Simulation summary

Formula  System  Method  Remark  Result
amorphous InGaZnO_x (In/Ga/Zn molar ratio 2/2/1)  Ga atom (neighbours O at 1.83, 1.86, 1.86 and 1.86 Å; nearest metal Zn at 2.87 Å; 2.44 Å from the defect) at interstitial H (charge +1; as a hydroxyl; nearest metals Ga at 2.4 Å, In at 2.5 Å, Zn at 2.8 Å, Ga at 2.9 Å and In at 3.4 Å)  LAK on r²SCAN geometries  such values missed their lab check; a learned potential made the glass  C_Q (e²qQ/h) of ⁷¹Ga -12.7 MHz; EFG asymmetry parameter η 0.26
O2 precursor or reactant on an unpassivated monoclinic ZrO2(-111) surface  coverage 0.75 × 10¹⁴ cm⁻², molecular state  r²SCAN+rVV10  -  Q_Bader(adsorbate), net -0.02 e; ΔE_vac on adsorption -0.13 eV; adsorbate magnetic moment, Hirshfeld spin analysis, magnitude 1.94 Bohr magnetons
gaseous ScCl3(NHMe2)⁻  doublet, anion of: trichloro(dimethylamine)scandium  ωB97X-D3(BJ)  -  Hirshfeld spin population on the dimethylamine ligand 0.06
gas-phase dissociative electron attachment e⁻ + Ta(NMe2) → Ta⁻ + NMe2  -  ωB97M-V//ωB97X-D3(BJ)  not checked against measurements; an atom's spin-orbit lowering may be too small  thermodynamic threshold (T = 0 K) 3.63 eV
wurtzite AlN alloyed with Sc at 33.3% of the cation sites  no applied stress, one SQS realization with cell contents Al32Sc16N48  HSE06  the same calculation in r2SCAN+rVV10 missed its lab check  kt2 (electromechanical coupling) 21.4 %
polar o-phase (Pca21) HfO2 (100) film with 6 layers of metal ions and vacuum on both sides  polar c axis, 1 O adsorbed as peroxide per 25 Å² cell on each surface  r²SCAN+rVV10  the same calculation in HSE06 missed its lab check; the k-mesh can miss a band edge  bulk-referenced ionization potential (average of the two surfaces) 7.81 eV
α-cristobalite SiO2(101) with an F coverage of 4.9 nm⁻²  reaction Si* + F* + iPrOH(g) → Si(OiPr)* + HF(g) at a top Si atom (originally bonded to 3 O and 1 F), 1.63 nm² supercell  RPBE//r²SCAN+rVV10  not checked against measurements  reaction energy ΔE for taking up the ligand 0.55 eV
3C-CSi  Gd-for-Si substitution, net charge -1 e  HSE06 (partly with r²SCAN force constants) + T-matrix  not checked against measurements; the defect's scattering is probably a little low; a weak resonance can come from the cell's size; from a small supercell, whose images affect the defect strongly  ν_res for phonon scattering 3.2 THz
fluorinated wurtzite ZnO(10-10), with 11.9 F per nm²  band of the antisymmetric Zn-F stretch of F bonded to two Zn (mixed with the skeletal bend at Zn bonded to two F and two O; skeletal bend at Zn bonded to four F and O; the higher in wavenumber of 2 such; 8 modes per cell), 1.3 nm² surface cell  r²SCAN+rVV10  such values missed their lab check in r2SCAN+rVV10  harmonic freq. (intensity-weighted avg.) 418 cm⁻¹
gaseous Ti(MeCp)F3  name: trifluoro(methylcyclopentadienyl)titanium  r²SCAN-D4//ωB97X-D3(BJ)  not checked against measurements  vertical IP 9.34 eV; AIE 8.81 eV; EA_v 0.27 eV; adiabatic electron affinity (AEA) 0.81 eV; E(neutral) − E(anion) at the anion's equilibrium geometry 1.32 eV
amorphous Si3N4 with surface densities of 4.3 NH2 and 4.3 NH per nm²  SiH3Cl adsorbed, A = 1.16 nm², P = 10 Pa  transition-state theory on r²SCAN+rVV10  not checked against measurements; one patch of a glass that a learned potential made; the slab has a lower form  log10 of the equilibrium site occupancy (fraction of sites) by the intact molecule at 250 °C, neglecting reactions -5.6
1L-Ga2S3 (α-In2Se3 type)  relaxed from a polar start, fourfold metal below and sixfold above  LDA  not checked against measurements  a-axis lattice constant 3.555 Å; thickness from atomic positions (z_max − z_min) 5.88 Å; height of the middle anion above the metals' mean 0.335 Å; 2D sheet polarization normal to the plane (positive toward the top) -13.41 pC/m; electric potential of the vacuum above relative to the vacuum below -1.515 V